Crystal, Symmetry, System, Theory, Remark, Result
"SiO₂(101) (α-cristobalite, 4.9 single silanols/nm²)", -, "band of the Si-O stretch of O bonded to Ir and Si (one mode per cell) at the reacting site after the step O-H* + Ir(MeCp)(chd) → O-Ir(chd)* + MeCpH (chd = 1,3-cyclohexadiene), cell area 1.6 nm²", rev-vdW-DF2, such values missed their lab check in r2SCAN+rVV10; the product may have lower forms, harmonic wavenumber 925 cm-1
anatase TiO₂ (I41/amd) with Cl/(Cl+O) = 0.781% (4.6×10²⁰ cm⁻³), -, "periodic array of neutral dopants, at the undoped r2SCAN lattice, site symmetry m", r2SCAN meta-GGA, "the same calculation in HSE06 missed its lab check; another form is close in energy, and other methods may prefer it", change from spin-orbit coupling in the optical effective mass (undoped host with as many electrons in rigid bands) 0.0 %
"AlN(10-10), with one F on each top Al and one H on each top N", -, "etch step *NH + HCl(g) → Cl (on 1 Al) + *NH-H (HCl splitting its H-Cl bond), 0.93 nm² cell", r2SCAN+rVV10, -, N-H distance at the transition state (a bond that the reaction forms) 1.15 Å; Cl-H distance at the transition state (a bond that the reaction breaks) 1.66 Å
reaction Rh(hfac)(CO)2(g) + AlH3(N(CH3)3)(g) → Rh(s) + AlH2(hfac)(g) + N(CH3)3(g) + 2 CO(g) + 1/2 H2(g), -, hfac: hexafluoroacetylacetonate, CCSD(T) with measured sublimation enthalpies, -, reaction enthalpy at 298 K -0.50 eV
the gas-phase ligand exchange SiH(N(CH3)2)3 + Si2H6 → SiH2(N(CH3)2)2 + CH3N(CH3)SiH2SiH3, -, -, r2SCAN-D4//ωB97X-D3(BJ), not checked against measurements, reaction enthalpy at 298 K 32.4 kJ/mol
TaN, "P-62m, #189", "Cd replacing Ta, lowest-energy inequivalent site", RPBE on r2SCAN geometries, not checked against measurements; may not be converged with the cell's size, solution energy (against bulk Cd and bulk Ta) 4.11 eV
clean TiN(100), -, "C atom (in C3H7O; bonded to 3 H and C; one of 2 alike) of the adsorbed product of the step Ti(OiPr)4 → Ti(OiPr)3* + OiPr*, areal coverage of 0.86 per square nanometer", PBEsol ΔSCF on r2SCAN+rVV10 geometries, "its lab check passed, but had no case like this; not fully relaxed in its magnetic state; the product may have lower forms; a charge-transfer final state, so the main line may lie higher", "core-level C 1s binding energy (from the Fermi level, calibrated to one measured line) 286.13 eV"
amorphous In-Ga-Zn oxide (In:Ga:Zn = 3:2:1), -, "Ga atom (bonded to 4 O; 3.27 Å from the defect) at an O vacancy holding one H (charge +1; as H on metal; the missing O was bonded to 2 In, 1 Ga and 1 Zn; nearest metals Ga at 1.8 Å, Zn at 2.1 Å, In at 2.2 Å, In at 2.5 Å and In at 3.4 Å)", LAK on r2SCAN geometries, such values missed their lab check; a learned potential made the glass, quadrupole coupling C_Q of ⁷¹Ga 11.2 MHz
amorphous Al₂O₃ with 7.2 OH groups/nm², -, "C atom (in C12H31MoN4; bonded to 3 H and N; C-N 1.47 Å) of reacted Mo(NtBu)2(NMe2)2 (turned into C12H31MoN4 (with H from the slab, on O)), areal coverage of 0.45 per square nanometer", HSE06 ΔSCF on r2SCAN+rVV10 geometries, "not checked against measurements; one small patch, and a learned potential made the glass; the surface is metastable, as it has a lower form; other products may be lower", core-level C 1s binding-energy shift (relative to C bonded to 3 H and N in gaseous Mo(NtBu)2(NMe2)2) 0.83 eV
cubic Y₂O₃, "Ia-3, #206", "Si replacing Y, 6-fold O-coordinated Y site, mean distance 2.28 Å, total magnetic moment 0 μB for q = -1 and 1 μB for q = -2, metastable configuration for q = -2", r2SCAN meta-GGA, "it has rearranged away from the named sites; one charge would lose its carrier to a band; from an extrapolated curve; such barriers missed their lab check, and real ones can be far lower", Marcus capture barrier (electron capture at charge -1) 0.35 eV
V_Al near the Al₂O₃/Al₀.₂₅Ga₀.₇₅N(0001) interface, -, "6.0 Å into Al₀.₂₅Ga₀.₇₅N from interface 1, Ga-face Al₀.₂₅Ga₀.₇₅N (0001) / Al₂O₃, 4-fold N coordination", HSE06 hybrid DFT, one site in one model; a metastable level; a broken-symmetry spin state; this method missed its lab check, transition level above valence band of Al0.25Ga0.75N (+1/0) 0.91 eV; transition level below conduction band of Al0.25Ga0.75N (+1/0) 2.81 eV; transition level above valence band of amorphous Al2O3 (+1/0) 1.11 eV; transition level below conduction band of amorphous Al2O3 (+1/0) 4.33 eV
reaction of the F⁻ anion with WO₂(OH)–OWO₂OH (model compound for WO₃) that cleaves the W–O linkage in water, -, "1 M etchant, 2 more waters treated explicitly, bond from the metal to the incoming group forms first", PBE0-D3(BJ)/SMD//B3LYP-D4, "this method missed its lab check; the change with temperature is unreliable; the metal has fewer neighbors than in many solids, so may react far more easily than its film; the metal may hold too few waters; ωB97M-V's barriers on metals are below measured ones; forms with a further bridge, which can be much lower, were left out", "log10 of the Eyring rate per bond in s⁻¹ (80 °C, 1 mol/L of etchant) 7.8"
H_i in a-In-Mg-Zn-O (In:Mg:Zn = 3:1:2), -, "in charge state +1, bonded as H–O(In)2 with O–In distances 2.06, 2.10 Å, next O 1.43 Å from H", r2SCAN meta-GGA, a learned potential made the glass; this method's wavenumbers just missed their lab check, harmonic O-H stretch wavenumber 2382 cm-1; O-H bond length 1.033 Å; Bader charge of H 0.62 e
F loss from WOF₄* to give WOF₃* and F* on the Si-terminated (112) facet of tetragonal-phase WSi₂ already carrying 6.4 Cl adatoms per nm², -, surface cell area 1.24 nm², RPBE//rev-vdW-DF2, the layer has a lower arrangement that the search missed; the surface itself rearranges; may include a further rebuilding of the surface; it binds differently on the clean surface; the clean surface's value is doubtful, "energy of the transition state less that on the clean surface, both relative to the gas 0.80 eV"
SiI₂ on the Mo/Si-terminated (110) surface of tetragonal MoSi₂, -, -, r2SCAN+rVV10//rev-vdW-DF2, "the same calculation in rev-vdW-DF2 missed its lab check on binding energies; some starts fell apart, so it may be short-lived", harmonic free energy of adsorption at 10 Pa (200 °C) -2.13 eV; harmonic free energy of adsorption at 10 Pa (300 °C) -1.86 eV; harmonic free energy of adsorption at 10 Pa (400 °C) -1.60 eV
amorphous InGaZnO4 (cooled at 270 K/ps), -, "O atom (bonded to 3 In and 1 Ga; 3.32 Å from the defect) at an O vacancy (charge +2; the missing O was bonded to 1 In, 1 Ga and 1 Zn; nearest metals Zn at 1.9 Å, In at 2.2 Å, Zn at 2.5 Å, Ga at 3.1 Å and Zn at 3.4 Å)", LAK on r2SCAN geometries, such values missed their lab check; a learned potential made the glass; includes a lasting rearrangement of the glass, quadrupole coupling C_Q of ¹⁷O 2.00 MHz
scission of the B–O bond in the borosilicate glass model cluster B(OH)₂-OSi(OH)₃ by aqueous HF₂⁻, -, "1 extra explicit H2O, 1 M etchant, associative mechanism", PBE0-D3(BJ)/SMD//B3LYP-D4, "this method missed its lab check; with so few waters the separated reactants lie too high, so the etchant seems too reactive", "Gibbs energy of the reactant complex relative to the separated reactants (25 °C) -2.5 kJ/mol; Gibbs energy of the first transition state relative to the separated reactants (B-F forms and H transfer, 25 °C) 34.9 kJ/mol; Gibbs energy of the intermediate relative to the separated reactants (adduct, 25 °C) -0.6 kJ/mol; Gibbs energy of the second transition state relative to the separated reactants (B-O breaks and H transfer, 25 °C) 48.3 kJ/mol; Gibbs energy of the product complex relative to the separated reactants (25 °C) -18.5 kJ/mol"
bare β-Si3N4(0001), -, "Pt atom (bonded to 5 C, and to N of the surface) of intact adsorbed Pt(MeCp)Me3, coverage 0.67 per nm²", r2SCAN ΔSCF on r2SCAN+rVV10 geometries, "not checked against measurements; the surface is metastable, as it has a lower form; partly dissociated, with a bond stretched by over 18%; at best metastable, as a reacted form is lower; less sure for a transition metal in a compound", core-level Pt 4f7/2 binding-energy shift (relative to Pt bonded to 8 C in gaseous Pt(MeCp)Me3) 0.63 eV; initial-state part of the Pt 4f7/2 shift (relative to Pt bonded to 8 C in gaseous Pt(MeCp)Me3) 1.85 eV; final-state (screening) part of the Pt 4f7/2 shift (relative to Pt bonded to 8 C in gaseous Pt(MeCp)Me3) -1.22 eV
"zinc-blende ZnS(110) surface with one H₂S for every top-layer Zn, a third of them dissociated into SH and H", -, "reacted NH3 (turned into NH4 (with H from the slab, with no bond to the surface)), areal coverage of 0.82 per square nanometer", r2SCAN on r2SCAN+rVV10 geometries, "the surface is metastable, as it has a lower form; other products may be lower", shift of the vacuum level by the adsorbate (relative to the adsorbate-free surface) -0.94 eV
amorphous oxide with a metal composition of In:Ga:Zn = 2:3:1, -, "In atom (neighbours O at 2.13, 2.14, 2.16, 2.19, 2.19 and 2.62 Å; nearest metal Ga at 3.04 Å; 1.94 Å from the defect) at an O vacancy (charge +2; the missing O was bonded to 1 In and 2 Ga; nearest metals In at 1.9 Å, Ga at 2.5 Å, Ga at 2.6 Å, Ga at 3.0 Å and Ga at 3.3 Å)", r2SCAN ΔSCF, "not checked against measurements; a learned potential made the glass; without the cell's charged background, about 0.2 eV higher per unit of positive charge", core-level In 3d binding-energy shift (relative to its element's mean in the defect-free film) 0.50 eV
a-La₂O₃/a-HfO₂ stack, -, O atom (bonded to 4 La at 2.35 to 2.54 Å; 2.4 Å from the defect's centre; 3.1 Å into the amorphous La2O3 from the interface) at an O vacancy (charge +2; 3.5 Å into the amorphous La2O3 from the interface) in a stack, HSE06 ΔSCF, atoms' shifts narrowly missed their lab check; one small model of the interface; includes a wider rearrangement of the stack, core-level O 1s binding-energy shift (relative to the same atom without the defect) 0.11 eV
nitrided SiO2 on Si(001), -, "Si dangling bond (backed by three O) with P in place of the Si (charge 0; 5.9 Å into the amorphous SiO2 from the interface; nearest its centre are P at 0.0 Å, O at 1.6 Å and O at 1.6 Å) in a stack", PBEsol on HSE06 geometries, atoms' shifts narrowly missed their lab check; one small model of the interface, "initial-state O 1s binding-energy shift caused by the defect (one atom 3.7 Å from the defect's centre) 0.00 eV; initial-state O 1s binding-energy shift caused by the defect (one atom 3.8 Å from the defect's centre, the lower in value of 2 sorts there) -0.03 eV; initial-state O 1s binding-energy shift caused by the defect (one atom 3.8 Å from the defect's centre, the higher in value of 2 sorts there) 0.03 eV"
bare Cu(100) surface, -, "ordered monolayer of the phosphonic acid C12H24F3O3P (R-PO(OH)2 → RPO3H* + ½ H2, R = 12,12,12-trifluorododecyl), 3.16 molecules/nm², 1 per cell", rev-vdW-DF2, -, number of gauche bonds in the tails 0 per cell; mean number of bonds to the surface 3 per molecule; mean bond length from the molecule's O to the surface's Cu 2.09 Å
HfSi₂, "Cmcm, #63", "isolated [001] nanowire with a diameter of 0.92 nm, made, 15-atom Hf₅Si₁₀ repeat unit", RPBE on rescaled r2SCAN geometries, partly reconstructed from the ideal cut, density of states at the Fermi level 0.491 states/(eV atom)